Computed values

According to PBEsol, rhombohedral Zr5Si (space group R32) has a lowest zone-centre optic mode frequency (negative when imaginary) of 80.02 cm-1. According to PET-MAD-S 1.6 (machine-learned potential), MoNb2Si2 (space group P4/mbm) has a lowest zone-centre optic mode frequency (negative when imaginary) of 120.4 cm-1. At the PBEsol level, monoclinic SnGeSe4 (space group C2) (uniaxial [100] strain of -1%) shows a lowest zone-centre optic mode frequency (negative when imaginary) of 39.44 cm-1. According to r2SCAN, rhombohedral Zn2In3GaO8 (space group R-3m) has a lowest zone-centre optic mode frequency (negative when imaginary) of 81.56 cm-1, a lattice thermal conductivity (κxx + κyy + κzz)/3 at 300 K of 14.14 W/(m·K), a lattice thermal conductivity κ⊥ (normal to c) at 300 K of 13.85 W/(m·K), a κL,c(300 K) of 14.71 W/(m·K) and a lattice thermal conductivity (κxx + κyy + κzz)/3 at 300 K with one isotope per element of 14.25 W/(m·K).